Mo₂Ru₄RhAl (R3̄m) by HSE06 → density of states within about 0.2 eV of the Fermi level 0.244 states/eV per atom
GaAlAsBi (P3m1), lattice fixed to that of GaAlAsSb by SCAN → density of states within about 0.2 eV of the Fermi level 0.086 states/eV per atom